r2SCAN run on CaCoSi2 (R-3m), (0001) surface finished: γ_surf = 1.15 J/m²